Computed values

SrNiCu2 [R3m, no. 160]
functional: AM05
density of states within about 0.2 eV of the Fermi level: 0.465 states/eV per atom
mean Fermi velocity: 5.282 10⁵ m/s

VH [Cccm], on the lattice of TaH
functional: GGA-PBEsol
density of states within about 0.2 eV of the Fermi level: 0.498 states/eV per atom
mean Fermi velocity: 3.113 10⁵ m/s
Drude plasma energy (mean over directions): 3.923 eV
resistivity times mean free path, ρλ (mean over directions): 12.36 10⁻¹⁶ Ω m²

Mg6Ag2Pd [P-3m1], on the lattice of Mg6Rh2Pd
functional: rMS-RPBEl
density of states within about 0.2 eV of the Fermi level: 0.284 states/eV per atom

NbCu5 [F-43m], at 6 GPa
functional: WC
density of states within about 0.2 eV of the Fermi level: 0.471 states/eV per atom

ScHfO2 [P6_3/mmc, no. 194], same cell size and shape as ScHfN2
functional: HISS
density of states within about 0.2 eV of the Fermi level: 0.339 states/eV per atom

NiAuSn [I4/mmm, no. 139], uniaxially strained by +1.5% along [100]
functional: HISS+SOC
density of states within about 0.2 eV of the Fermi level: 0.405 states/eV per atom

TaNb [P2_1/m, no. 11]
functional: AM05
density of states within about 0.2 eV of the Fermi level: 1.362 states/eV per atom
mean Fermi velocity: 4.260 10⁵ m/s

Sr2IrAuC [P4/mmm, no. 123]
functional: HSE
density of states within about 0.2 eV of the Fermi level: 0.276 states/eV per atom

Nb2TaMo [Cmm2]
functional: optB88-vdW
density of states within about 0.2 eV of the Fermi level: 1.054 states/eV per atom
mean Fermi velocity: 4.846 10⁵ m/s

Ba4MgCd [P4/mmm, no. 123]
functional: HISS
density of states within about 0.2 eV of the Fermi level: 0.994 states/eV per atom
shear modulus (Hill average): 9.50 GPa
Young's modulus (Hill average): 22.98 GPa
elastic constant C11: 28.57 GPa
elastic constant C12: 5.69 GPa
elastic constant C13: 7.73 GPa

Hf4N [Cmmm, no. 65]
functional: GGA-PBEsol
density of states within about 0.2 eV of the Fermi level: 0.494 states/eV per atom

Sc2MgSi2 [P4/mbm], on the lattice of Sc2AlSi2
functional: HSE
remark: doubtful
density of states within about 0.2 eV of the Fermi level: 0.296 states/eV per atom

VZr2TiN4 [Cmmm, no. 65], same cell size and shape as HfZr2TiN4
functional: GGA-PBEsol
density of states within about 0.2 eV of the Fermi level: 0.451 states/eV per atom
spin polarisation near the Fermi level: -2.86 %
largest spin moment on one atom: 1.334 μB

Cu6MgAl [Fm-3m], on the lattice of Pt6MgAl
functional: r²SCAN
density of states within about 0.2 eV of the Fermi level: 0.330 states/eV per atom

YAgSi [P-62m, no. 189]
functional: HSE
density of states within about 0.2 eV of the Fermi level: 0.095 states/eV per atom

Ti4AuIn3 [P4/mmm, no. 123], same cell size and shape as Zr4AuIn3
functional: vdW-DF2
density of states within about 0.2 eV of the Fermi level: 1.291 states/eV per atom